DFT results

Mo₂O₆TiV [R3], start: r²SCAN; G0W0@r2SCAN; QP gap Eg from r2SCAN-based G0W0: 1.05 eV; G0W0/r2SCAN lowest spin-allowed direct bandgap: 1.21 eV; splitting between majority- and minority-spin conduction band minima in r²SCAN-based G0W0: 0.26 eV; quasiparticle spin splitting of the VB edge in r²SCAN-based G_0W_0: 0.43 eV
O3-CrKS₂, start: r²SCAN; G0W0@r2SCAN; QP gap Eg from r2SCAN-based G0W0: 2.76 eV; G0W0/r2SCAN lowest spin-allowed direct bandgap: 2.86 eV; splitting between majority- and minority-spin conduction band minima in r²SCAN-based G0W0: 0.18 eV; quasiparticle spin splitting of the VB edge in r²SCAN-based G_0W_0: 0.51 eV